Computed values

formula & symmetry & system & functional & density of states at the Fermi energy [states/eV per atom] \\
\hline
trigonal In₂Zr₄BO & P3̄m1 & at p = 6 GPa & PBEsol & 0.453 \\
Co2ZrSi2 & I4/mmm & - & LDA & 0.504 \\